Computed values

[DD-PBE0 on HSE06 geometries] Si, defect pair of a Sb substitutional and an Au substitutional, charge +1, spin 1/2, about Cs symmetry, nucleus: Au with 3 Si at 2.41 to 2.42 Å and 1 Sb at 2.61 Å, part of the defect, 2.42 Å from the atom with the most spin (remark: transition-metal guests' couplings missed their lab check; the ground state is unsure): ¹⁹⁷Au isotropic hyperfine coupling constant = -24.3 MHz, ¹⁹⁷Au anisotropic hyperfine coupling b (A∥ = a + 2b) = 17.5 MHz